{"compound": "hafnium titanate", "space_group": "P2/c, #13", "system": "spin polarization neglected", "method": "r²SCAN", "mean atomic volume [Å3/atom]": 11.1}
{"compound": "copper tantalum selenide", "space_group": "I-42m, #121", "system": "(101) face", "method": "r²SCAN+rVV10", "ionization potential (IP) [eV]": 5.40}
{"compound": "NdMo6Te4Se4", "space_group": "R3, #146", "system": "spin polarization neglected", "method": "r²SCAN+rVV10", "D_calc [g/cm3]": 7.43, "DOS at the Fermi level [per eV per atom]": 0.606}
{"compound": "SrGa5", "space_group": "P6/mmm", "method": "isotropic Eliashberg theory in r²SCAN", "superconducting transition temperature from isotropic Eliashberg theory [K]": 8.7}
{"compound": "rhombohedral bismuth(III) telluride", "space_group": "R-3m, #166", "measured": "formation enthalpy -78.2 kJ/mol", "method": "r²SCAN+D4", "heat of formation [eV atom⁻¹]": -0.27}
{"compound": "rock-salt ScBi", "space_group": "Fm-3m", "method": "r²SCAN+rVV10", "heat of formation [eV atom⁻¹]": -0.86}
{"compound": "baddeleyite-type tantalum oxide nitride", "method": "r²SCAN", "r2SCAN electronic dielectric constant": 7.89}
{"compound": "Sc4Zn3Ga", "space_group": "Im-3m, #229", "system": "(321) face", "method": "r²SCAN", "specific surface energy [J/m²]": 1.55}
{"compound": "Ta2O2(Se2O5)(SeO3)2", "space_group": "Pc", "system": "(010) surface", "method": "r²SCAN+rVV10", "specific surface energy [J/m²]": 0.71}
{"compound": "Sc3Ni4Ge2Si2", "space_group": "Immm, #71", "method": "r²SCAN", "mean atomic volume [Å3/atom]": 14.4}
{"compound": "Bi4Se3S3", "space_group": "Pmc21, #26", "method": "AMSET without the carriers' screening of phonons (r²SCAN's bands fitted to HSE06's, with spin-orbit coupling)", "ratio of POP to total scattering rate for holes in the pristine crystal at T = 600 K [%]": 96, "AMSET peak σS² along the most favorable axis divided by σS² along the least favorable axis at equal p-type doping and 600 K": 7.8, "AMSET best-axis power factor S²σ at optimal hole doping at 600 K [μW/(cm K²)]": 3.9, "electrical conductivity σ computed with AMSET for 10¹⁹ cm⁻³ hole doping at 600 K [S/cm]": 5, "μ_h (p = 10¹⁹ cm⁻³, 600 K, AMSET) [cm² V⁻¹ s⁻¹]": 3}
{"compound": "W2P3", "space_group": "C2/m", "method": "r²SCAN", "mean atomic volume [Å3/atom]": 15.6}